Computed values

According to PBE, tetragonal perovskite SrRuO3 in I4/mcm has an electronic DOS in a window of about ±0.4 eV centered on the Fermi energy of 0.503 states/eV per atom, a spin polarization around the Fermi energy of -27.96 % and a highest spin magnetic moment among all atomic sites of 1.316 μB. Experimentally, SrRuO3 (perovskite, Pnma) has an ordered moment of 1.4 μB (for Ru, neutron diffraction).